Computed values

Compound	Symmetry	Case	Method	Result
CuRu	Pm-3m	constrained to the NiCu lattice	PBE	electronic DOS in a window of about ±0.2 eV centered on the Fermi energy 0.945 states/eV per atom; average Fermi velocity 4.610 10⁵ m/s
AuMn2Zn	P4/mmm	uniaxially strained by -1% along [110]	PBEsol	electronic DOS in a window of about ±0.4 eV centered on the Fermi energy 0.660 states/eV per atom; largest local spin magnetic moment μ_spin 3.327 μB; E_strained − E_unstrained 0.504 meV/atom; uniaxial normal stress (compression negative) -1.149 GPa